HfZrO4 [Pc, No. 7], defect pair of Sr at the Hf position and Mg at the Hf position (Sr(Hf)–Mg(Hf)), polar orthorhombic phase, Hf and Zr in alternate (001) planes, charge -1, spin 1/2, about C1 symmetry, nucleus: Mg with 7 O at 1.92 to 2.31 Å, part of the defect, 2.13 Å from the atom with the most spin
functional: r²SCAN on HSE06 geometries
remark: this charge is never the stable one; the isotropic part lacks core polarization
isotropic ²⁵Mg hyperfine coupling a: 2.04 MHz
axial ²⁵Mg hyperfine coupling b (A∥ = a + 2b): -0.21 MHz

MgO [Fm-3m], Ga on Mg's site next to Li on Mg's site, charge -1, spin 1/2, about C2v symmetry, nucleus: Mg with 6 O at 2.02 to 2.11 Å, 4.36 Å from the atom with the most spin, mean of 2 alike
functional: DD-PBE0 on HSE06 geometries
remark: this charge is never the stable one; the isotropic part lacks core polarization
isotropic ²⁵Mg hyperfine coupling a: -7.06 MHz
axial ²⁵Mg hyperfine coupling b (A∥ = a + 2b): -0.35 MHz

β-Ga2O3, defect pair of Mg at the Ga position and In at the Ga position (Mg(Ga)–In(Ga)), charge 0, spin 1/2, on the Ga site with 6 O at a mean 2.00 Å and the Ga site with 6 O at a mean 2.00 Å, about C1 symmetry, nucleus: Mg with 6 O at 1.97 to 2.16 Å, part of the defect, 2.13 Å from the atom with the most spin
functional: r²SCAN on HSE06 geometries
remark: the isotropic part lacks core polarization
isotropic ²⁵Mg hyperfine coupling a: 2.01 MHz
axial ²⁵Mg hyperfine coupling b (A∥ = a + 2b): -0.18 MHz

α-Al2O3 [R-3c], Mg on Al's site next to Y on Al's site, charge 0, spin 1/2, about C1 symmetry, nucleus: Mg with 6 O at 1.90 to 2.30 Å, part of the defect, 2.3 Å from the atom with the most spin
functional: PBEsol on HSE06 geometries
remark: the isotropic part lacks core polarization
isotropic ²⁵Mg hyperfine coupling a: 1.69 MHz
axial ²⁵Mg hyperfine coupling b (A∥ = a + 2b): -0.18 MHz